DFT results

Co2CuRu (space group Cm, monoclinic), +3% biaxial (100) strain at constant perpendicular cell length
functional: LDA
density of states N(E) averaged over approximately E_F ± 0.2 eV: 1.463 states/eV per atom
mean Fermi speed: 2.062 10⁵ m/s
spin polarization near E_F: -29.27 %
maximum site-projected spin moment: 1.573 Bohr magnetons

GeN4Si2 (space group Pm, monoclinic), (001) plane strained biaxially by +2%
functional: MS2
calculated E_gap: 3.38 eV

ordered In0.75Ga0.25Sb (space group P-43m, cubic)
functional: GGA-PBEsol
remark: doubtful
empirically predicted hardness H_V: 2.217 GPa
longitudinal acoustic velocity (polycrystalline average): 3.377 km s⁻¹
aggregate shear-wave velocity V_S: 1.612 km s⁻¹
elastic-constant Debye temperature T_D: 168.1 K

ordered PdNiGe0.5Si0.5 (space group P-6, hexagonal), +1.8% [0001]/[1-100] shear strain
functional: SevenNet-l3i5 (machine-learned potential)
strain energy per atom: 0.732 meV per atom
tangential stress: 0.982 GPa

GaIn2O6Y (space group R3, rhombohedral)
functional: MACE-MPA-0 (machine-learned potential)
polycrystalline shear modulus in the Voigt-Reuss-Hill approximation: 58.06 GPa
VRH Young's modulus: 153.8 GPa
elastic stiffness c11: 256.9 GPa
elastic stiffness c12: 135.2 GPa
elastic stiffness c13: 90.35 GPa
elastic stiffness c33: 195.0 GPa

HfNiSi (space group F-43m, cubic), (001) plane strained biaxially by -1.5%
functional: GGA-PBEsol
ρ_calc: 9.595 g cm⁻³
mean distance to the closest neighbouring atom: 2.462 Å
shortest bond length from Hf to its first coordination sphere: 2.462 Å
longest Hf–X distance (X = first-shell neighbor): 2.462 Å
ε_zz (z normal to the (001) plane): 1.113 %

ordered Cd0.5Hg0.5Se0.5Te0.5 (space group P3m1, trigonal)
functional: PET-MAD-S 1.6 (machine-learned potential)
atomic volume: 32.4 Å³ per atom

ordered In0.5Ga0.25Al0.25N (space group Pm, monoclinic)
functional: GFN1-xTB (tight binding)
atomic volume: 14.7 Å³ per atom

ordered PtSe0.25S1.75, 2D slab
functional: GGA-PBE
calculated minimum vertical band gap: 1.799 eV

Nb6PbGe (space group P-6m2)
functional: GGA-PBEsol
density of states N(E) averaged over approximately E_F ± 0.2 eV: 1.099 states/eV per atom

manganese silicon nitride (space group Pna2_1, orthorhombic)
functional: r²SCAN
calculated minimum vertical band gap: 2.672 eV

ordered Hf0.75Ti0.25N (space group Pm-3m, cubic), (111) plane strained biaxially by +1%
functional: GGA-PBEsol
density of states N(E) averaged over approximately E_F ± 0.2 eV: 0.368 states/eV per atom
strain energy per atom: 3.033 meV per atom
average in-plane normal stress (+ tensile, − compressive): 4.703 GPa

8H-silicon carbide, +1.5% uniaxial deformation along [11-20], cell otherwise fixed
functional: HSE
calculated minimum vertical band gap: 3.835 eV
experiment: unstrained SiC (cubic, F-43m): smallest direct gap = 6.0 eV (300 K)

wurtzite AlN (space group P63mc), at 6 GPa
functional: PBE+D3(BJ)
calculated minimum vertical band gap: 4.389 eV
experiment: AlN (2H, P63mc) at ambient pressure: band gap = 6.2 eV (direct)

ZrO2 (space group P42/nmc)
functional: GW (G0W0 from LDA)
calculated E_gap: 5.80 eV
experiment: band gap = 5.8 eV (tetragonal)

ordered Sc0.75In0.125Al0.125N (space group Pmmm, orthorhombic)
functional: GGA-PBE
atomic volume: 11.4 Å³ per atom